Relaxed structures from a DFT study of a Ga dangling bond (backed by three As) near the interface of Al2O3 on In0.5Ga0.5As(110)

They can include metastable forms and reference structures, such as a clean host or a free molecule. Learned potentials proposed many of the starting structures, and made any amorphous part.

A reaction's end (Al60As54Ga30H5In24O90, charge +1), relaxed in HSE06:
263
Lattice="11.849 0 0 0 12.4576 0 0.4713 -0.3127 30.4117" pbc="T T T"
As 1.629 4.086 0.16
As 1.605 8.18 0.203
As 7.352 8.225 0.182
As 1.592 12.386 0.339
As 7.83 4.09 0.407
Ga 3.079 6.145 0.493
Ga 9.083 1.863 0.627
Ga 8.895 6.417 0.651
Ga 8.932 10.001 0.719
Ga 2.707 10.25 0.835
As 7.742 12.249 0.826
Ga 2.71 2.046 0.903
H 8.55 12.259 2.111
In 0.205 4.09 2.363
In 0.257 8.174 2.447
In 6.114 4.115 2.469
In 6.054 8.169 2.465
In 0.144 12.309 2.517
As 10.479 1.989 2.629
As 4.45 2.074 2.625
As 4.44 6.118 2.576
As 10.425 6.157 2.563
As 4.403 10.212 2.609
As 10.435 10.194 2.646
In 5.831 12.356 2.687
Ga 8.986 1.975 4.64
As 1.682 4.074 4.577
As 7.645 4.06 4.606
Ga 9.019 6.14 4.631
As 1.733 8.172 4.619
As 7.616 8.194 4.59
As 1.721 12.355 4.627
Ga 3.056 2.012 4.694
Ga 3.121 6.107 4.652
Ga 3.062 10.262 4.69
Ga 8.977 10.267 4.654
As 7.587 12.355 4.661
As 10.358 1.972 6.715
In 6.055 4.05 6.699
In 11.951 4.051 6.661
As 4.452 6.113 6.73
As 10.361 6.125 6.718
In 6.043 8.188 6.686
In 11.949 8.199 6.66
As 4.459 10.274 6.726
As 10.363 10.285 6.704
In 0.109 12.363 6.681
As 4.438 1.988 6.758
In 6.031 12.368 6.763
As 7.636 -0.092 8.825
Ga 3.05 1.996 8.815
Ga 9.005 1.98 8.8
As 7.636 4.048 8.799
As 1.672 4.058 8.775
Ga 3.053 6.126 8.764
Ga 9.002 6.126 8.796
As 1.683 8.203 8.755
As 7.641 8.2 8.772
Ga 3.056 10.274 8.756
Ga 8.996 10.285 8.764
As 1.7 12.362 8.768
In 11.945 -0.096 10.826
As 4.448 6.119 10.811
In 6.048 8.181 10.843
In 11.943 8.207 10.834
As 4.482 10.273 10.78
As 10.341 10.285 10.839
In 6.018 -0.069 10.88
As 4.425 1.992 10.9
As 10.351 1.984 10.9
In 6.044 4.048 10.879
In 11.954 4.051 10.874
As 10.35 6.122 10.899
Ga 3.151 10.254 12.826
Ga 8.896 10.303 12.846
As 1.775 -0.131 12.866
As 1.734 4.057 12.944
Ga 3.102 6.124 12.86
As 1.736 8.205 12.887
As 7.564 -0.056 12.986
Ga 3.094 1.984 12.996
Ga 8.957 1.996 12.968
As 7.56 4.06 13.028
Ga 8.962 6.125 12.966
As 7.579 8.19 12.972
In 11.806 -0.118 14.697
In 11.886 8.27 14.872
As 10.253 10.27 14.864
As 4.605 10.365 14.873
As 10.427 2.018 14.999
In 12.013 4.07 15.02
As 4.372 6.12 14.981
As 10.396 6.128 15.014
In 6.015 8.152 15.095
As 4.378 1.95 15.179
In 5.983 4.033 15.172
In 6.257 0.03 15.282
Ga 2.704 10.196 16.321
Ga 2.643 6.394 16.706
As 1.505 -0.17 16.933
As 7.918 3.807 16.984
Ga 8.908 10.263 16.96
Ga 2.756 2.081 17.073
Ga 8.997 6.011 17.055
As 1.339 8.416 17.137
As 7.591 8.071 17.215
Ga 9.609 1.681 17.347
As 1.427 4.251 17.324
As 7.783 -0.033 17.424
H 4.511 11.56 17.782
H 5.217 11.723 17.983
O 10.407 10.052 18.245
H 7.151 3.942 18.281
O 3.58 6.663 18.343
O 10.705 2.812 18.497
Al 11.43 11.45 18.53
O 10.61 0.45 18.883
O 3.407 1.504 18.878
O 9.955 5.574 18.87
O 5.051 4.128 19.144
Al 11.282 4.414 19.074
Al 2.195 0.152 19.332
Al 3.87 5.344 19.448
O 5.147 9.13 19.489
Al 3.893 7.908 19.566
Al 7.119 8.555 19.652
O 8.079 10.009 19.656
O 0.857 11.214 19.705
Al 9.822 9.306 19.779
Al 11.196 1.775 19.947
O 8.854 7.806 19.911
Al 4.1 2.731 19.981
O 6.297 11.621 20.119
O 2.828 4.128 20.196
O 3.247 11.276 20.171
O 1.158 1.366 20.263
Al 9.036 6.156 20.277
O 2.337 8.421 20.339
O 5.968 2.323 20.387
Al 6.303 4.058 20.424
O 0.801 5.802 20.433
Al 4.912 10.657 20.373
O 4.576 6.594 20.516
Al 1.903 10.136 20.547
O 7.389 5.472 20.556
O 11.088 3.645 20.722
O 11.376 8.637 20.68
Al 6.355 0.71 20.852
Al 0.836 7.468 20.937
O 9.996 10.72 20.943
Al 8.214 11.22 20.899
O 8.09 0.566 21.131
O 6.711 8.062 21.403
Al 1.718 4.676 21.462
O 10.666 1.201 21.64
Al 5.973 6.404 21.612
O 3.617 2.225 21.667
Al 1.938 1.841 21.77
O 5.459 4.585 21.887
O 9.914 6.004 21.858
O 5.141 0.391 22.045
Al 11.192 10.008 22.014
O 4.943 10.168 22.114
Al 10.348 4.275 22.202
O 1.223 10.031 22.166
Al 9.006 1.469 22.269
O 1.224 3.249 22.485
O 7.725 10.616 22.529
O 8.921 3.234 22.582
Al 6.483 9.349 22.622
O 2.667 5.463 22.728
O 0.626 7.158 22.747
O 1.511 0.535 22.914
Al 11.558 0.451 22.963
Al 4.911 1.996 22.982
Al 10.685 7.21 23.03
O 5.223 6.627 23.185
O 10.471 8.93 23.241
Al 4.7 11.601 23.197
Al 4.375 5.045 23.339
O 6.639 2.106 23.37
O 11.116 11.311 23.36
O 11.269 4.477 23.682
Al 1.941 9.674 23.732
O 9.005 0.534 23.795
Al 2.003 6.64 23.934
O 2.909 8.219 23.868
Al 7.667 3.357 23.992
O 4.382 3.428 24.077
O 3.161 10.947 24.144
O 4.16 0.758 24.222
O 11.347 1.653 24.246
Al 0.607 3.091 24.24
O 6.131 8.742 24.224
O 6.12 11.618 24.204
Al 7.883 11.573 24.186
Al 4.544 7.67 24.421
Al 2.386 0.58 24.485
O 6.981 4.761 24.634
O 10.146 6.722 24.623
Al 10.707 10.107 24.635
O 2.13 2.268 24.925
O 3.617 6.043 24.915
O 0.706 9.726 24.958
O 8.86 10.343 25.007
Al 9.804 1.467 25.096
O 8.852 2.932 25.296
Al 11.273 5.362 25.258
O 0.938 6.412 25.41
Al 5.685 0.306 25.515
Al 3.744 2.793 25.585
O 12.124 3.846 25.831
O 7.456 0.223 25.926
Al 6.546 8.491 25.934
Al 3.228 10.98 25.981
O 2.074 -0.154 26.06
O 7.527 7.002 26.072
Al 9.278 7.023 26.145
O 4.813 8.171 26.163
Al 6.866 5.297 26.263
O 4.969 1.734 26.406
O 10.762 10.288 26.427
O 4.836 11.379 26.393
Al 3.79 5.607 26.641
O 3.006 3.982 26.739
O 10.213 5.643 26.741
O 10.113 1.396 26.793
Al 0.63 9.91 26.81
Al 8.964 10.083 26.806
O 2.494 9.677 26.872
O 5.383 5.399 27.045
O 7.103 9.795 26.977
Al 8.96 3.024 27.097
Al 1.332 3.66 27.243
Al 1.183 6.796 27.169
O 9.427 8.349 27.289
O 7.737 4.289 27.46
O 2.9 6.934 27.46
O 12.135 8.243 27.607
Al 3.723 8.533 27.553
Al 7.834 0.279 27.652
Al 1.751 0.323 27.843
O 0.933 1.972 27.804
Al 5.725 10.67 27.789
O 0.733 5.241 27.954
O 0.497 11.456 27.959
O 9.039 11.472 27.965
Al 4.926 1.218 28.181
Al 11.07 1.838 28.198
O 7.997 1.938 28.151
O 6.219 -0.157 28.339
O 3.365 0.554 28.337
O 10.371 3.475 28.261
Al 10.839 5.177 28.329
Al 10.637 8.223 28.623
O 4.703 9.526 28.559
Al 10.699 11.464 28.748
Al 6.97 3.292 28.823
O 5.446 2.58 29.069
O 10.49 6.565 29.341
O 10.672 0.699 29.457
O 10.554 9.799 29.468
H 4.618 5.848 29.748
